Computed values

C5N2S3Cl3 in P21/c, no. 14; r²SCAN+rVV10; mean Bader charge (C): 0.29 e; mean Bader charge (N): -1.32 e; mean Bader charge (S): 0.57 e; mean Bader charge (Cl): -0.18 e
La3YSb3 in C2, no. 5; r²SCAN+rVV10; mean Bader charge (La): 1.29 e; mean Bader charge (Y): 1.57 e; mean Bader charge (Sb): -1.81 e
CaAu3Sn3 in P21/m; r2SCAN; mean Bader charge (Ca): 1.46 e; mean Bader charge (Au): -0.86 e; mean Bader charge (Sn): 0.37 e
LaSnSb2 in C2221, no. 20; r²SCAN+rVV10; mean Bader charge (La): 1.49 e; mean Bader charge (Sn): -0.01 e; mean Bader charge (Sb): -0.74 e
RaFe2S4 in I4/m, no. 87; r2SCAN; mean Bader charge (Ra): 1.62 e; mean Bader charge (Fe): 1.08 e; mean Bader charge (S): -0.94 e
LaPd2In2 in I4/mmm, no. 139; r2SCAN; mean Bader charge (La): 1.63 e; mean Bader charge (Pd): -1.04 e; mean Bader charge (In): 0.22 e
Mg4TiN4 in P-1; r2SCAN; mean Bader charge (Mg): 1.69 e; mean Bader charge (Ti): 1.95 e; mean Bader charge (N): -2.18 e
Mg2AsH in P21/m; r2SCAN; mean Bader charge (Mg): 1.63 e; mean Bader charge (As): -2.41 e; mean Bader charge (H): -0.84 e
C3F4 in Pbcn; r²SCAN+rVV10; mean Bader charge (C): 0.89 e; mean Bader charge (F): -0.67 e
Na5TeO6 in C2/m, no. 12; r2SCAN; mean Bader charge (Na): 0.87 e; mean Bader charge (Te): 3.37 e; mean Bader charge (O): -1.29 e
Bi2WO6 in Aea2, no. 41; r2SCAN; mean Bader charge (Bi): 2.00 e; mean Bader charge (W): 3.11 e; mean Bader charge (O): -1.18 e
Ru4PdGa5 in P4/mmm, no. 123; r2SCAN; mean Bader charge (Ru): -0.59 e; mean Bader charge (Pd): -0.53 e; mean Bader charge (Ga): 0.58 e
CsTaSiSe5 in P-1, no. 2; r²SCAN+rVV10; mean Bader charge (Cs): 0.82 e; mean Bader charge (Ta): 1.95 e; mean Bader charge (Si): 2.20 e; mean Bader charge (Se): -0.99 e
RbLaF4 in Pnma, no. 62; r2SCAN; mean Bader charge (Rb): 0.90 e; mean Bader charge (La): 2.37 e; mean Bader charge (F): -0.82 e
Na4LiBiO5 in C2/m; r2SCAN; mean Bader charge (Na): 0.85 e; mean Bader charge (Li): 0.90 e; mean Bader charge (Bi): 2.47 e; mean Bader charge (O): -1.36 e
TlSrI3 in Cmcm, no. 63; r²SCAN+rVV10; mean Bader charge (Tl): 0.64 e; mean Bader charge (Sr): 1.54 e; mean Bader charge (I): -0.73 e
K3NiO2 in P42/mnm, no. 136; r2SCAN; mean Bader charge (K): 0.79 e; mean Bader charge (Ni): 0.28 e; mean Bader charge (O): -1.32 e
cubic CsClO4; r2SCAN; mean Bader charge (Cs): 0.94 e; mean Bader charge (Cl): 3.28 e; mean Bader charge (O): -1.05 e
Sc4SnC2Bi in P-6m2, no. 187; r2SCAN; mean Bader charge (Sc): 1.64 e; mean Bader charge (Sn): -1.09 e; mean Bader charge (C): -2.27 e; mean Bader charge (Bi): -0.91 e
Rb2ZrMo3O12 in C2/c, no. 15; r2SCAN; mean Bader charge (Rb): 0.91 e; mean Bader charge (Zr): 2.76 e; mean Bader charge (Mo): 2.72 e; mean Bader charge (O): -1.06 e
BiNi2SnO6 in R3, no. 146; r²SCAN+U; mean Bader charge (Bi): 2.19 e; mean Bader charge (Ni): 1.32 e; mean Bader charge (Sn): 2.52 e; mean Bader charge (O): -1.23 e
Rb3U3TiS8 in R-3m, no. 166; r²SCAN+rVV10; mean Bader charge (Rb): 0.81 e; mean Bader charge (U): 2.00 e; mean Bader charge (Ti): 1.64 e; mean Bader charge (S): -1.26 e
PdAlIrO6 in P-31c, no. 163; r2SCAN; mean Bader charge (Pd): 1.52 e; mean Bader charge (Al): 2.59 e; mean Bader charge (Ir): 2.12 e; mean Bader charge (O): -1.04 e
Y5Sn in Cmmm; r2SCAN; mean Bader charge (Y): 0.55 e; mean Bader charge (Sn): -2.28 e
TmRhB4 in Pbam, no. 55; r2SCAN; mean Bader charge (Tm): 1.78 e; mean Bader charge (Rh): -0.15 e; mean Bader charge (B): -0.41 e
Sc6As2P3Se in C2/m, no. 12; r2SCAN; mean Bader charge (Sc): 1.69 e; mean Bader charge (As): -1.68 e; mean Bader charge (P): -1.80 e; mean Bader charge (Se): -1.39 e
NiCu2Au in P4/mmm; r2SCAN; mean Bader charge (Ni): -0.03 e; mean Bader charge (Cu): 0.18 e; mean Bader charge (Au): -0.32 e
Cs3NpCl6 in C2/m, no. 12; r²SCAN+U; mean Bader charge (Cs): 0.89 e; mean Bader charge (Np): 2.11 e; mean Bader charge (Cl): -0.79 e
MnFeGa12 in Pm, no. 6; r2SCAN; mean Bader charge (Mn): 0.20 e; mean Bader charge (Fe): -0.20 e; mean Bader charge (Ga): 0.00 e
Pt5Ga in Cmmm, no. 65; r2SCAN; mean Bader charge (Pt): -0.21 e; mean Bader charge (Ga): 1.04 e
SrMgNi(PO4)2 in P-1, no. 2; r²SCAN+U; mean Bader charge (Sr): 1.71 e; mean Bader charge (Mg): 1.78 e; mean Bader charge (Ni): 1.39 e; mean Bader charge (P): 3.87 e; mean Bader charge (O): -1.58 e
Y6Ag2N in P21/c, no. 14; r2SCAN; mean Bader charge (Y): 1.36 e; mean Bader charge (Ag): -2.71 e; mean Bader charge (N): -2.08 e